DFT results

| Formula | System | Method | Electron work function [eV] |
|---|---|---|---|
| La4Sc | slab model of the (110) surface, ≈8-Å-thick layer, film plane {100} in the underlying cubic frame, outermost La exchanged for Y | GGA-PBEsol | 2.94 |